Calculations on Cd4Au3 [I4/mmm, #139] with PET-OMat-S (machine-learned potential) (remark: without LO-TO splitting) yield a maximum zone-center phonon frequency (no LO-TO splitting) of 143 1/cm. With PBEsol, we obtain for In3Al2P3As2 [R3m] a mean atomic volume of 24 A^3/atom. With r²SCAN, we obtain for orthorhombic iron(II) disulfide (uniaxially strained by +2.4% along [010], zero transverse strain) an electron band mass of 1.54 mₑ. With r²SCAN, we obtain for NiTaB [Cmcm, #63] (at p = 2 GPa) a maximum first-shell B–neighbour separation r_max of 1.787 Å and a relative change in volume ΔV/V_0 of -0.720 %. With HSE06, we obtain for Co8W [I4/mmm, #139] an electronic DOS in a window of about ±0.2 eV centered on the Fermi energy of 0.376 states/eV per atom, a spin polarization ratio near the Fermi energy of 8.75 % and a largest local spin magnetic moment μ_spin of 2.152 μB. Calculations on C8H6O4 [P-1] (at 1 GPa) with r2SCAN+D3(BJ) (remark: doubtful: two programs disagree under rVV10) yield a relative change in volume ΔV/V_0 of -5.728 %. With r²SCAN, we obtain for MgSbTe2Br [C2/m] (on the lattice of MgSbTe2I) a θ_D^el of 153.0 K. Calculations on LiEuP [P63/mmc, #194] with PET-OMat-S (machine-learned potential) (remark: without LO-TO splitting) yield a maximum zone-center phonon frequency (no LO-TO splitting) of 441 1/cm. With MN15-L, we obtain for RuKO3 [R-3, #148] an electronic DOS in a window of about ±0.2 eV centered on the Fermi energy of 0.478 states/eV per atom. Calculations on AuCdF5 [P-1, #2] (-2.25% equibiaxial strain in (001), other strain components zero) with evGW0@r2SCAN yield a computed E_gap of 6.5 eV. Calculations on SrPbW2O8 [I-4] (on the lattice of BaSrW2O8) with PBEsol yield an electron band mass of 1.32 mₑ. With MS-B86bl, we obtain for Hf4CO [Imma, #74] an electronic DOS in a window of about ±0.4 eV centered on the Fermi energy of 0.582 states/eV per atom. Calculations on Ga6Cr6Mn [Immm, #71] with PET-OMat-S (machine-learned potential) yield an arithmetic mean of the Voigt and Reuss shear moduli of 66.32 GPa, an E_VRH of 169.7 GPa, a Poisson's ratio from the Hill-averaged bulk and shear moduli of 0.279, a longitudinal wave velocity of the polycrystalline aggregate of 5.539 km s⁻¹, a transverse sound velocity v_t of the polycrystalline aggregate of 3.065 km s⁻¹ and a θ_D^el of 419.8 K. Calculations on TiNi5 [Cmmm] with r2SCAN+rVV10 yield a mean atomic volume of 11 A^3/atom. With r2SCAN0, we obtain for LiVRuSi [F-43m] a mean atomic volume of 12 A^3/atom. Calculations on CdGaCsCl6 [P312, #149] with MACE-MPA-0 (machine-learned potential) yield a lowest q = 0 optical phonon frequency ν_opt (minus sign if imaginary) of 43.31 1/cm.